When Mg16In2Al3Sn3 [P1] (middle pair) is calculated with PBE, the shortest distance between the two In atoms is 4.303 Å.